Formula & Symmetry & System & Functional & Formation energy from the elements [eV/atom] \\
\hline
ReCoP & Pnma & without spin polarization & DFT (r2SCAN) & -0.28 \\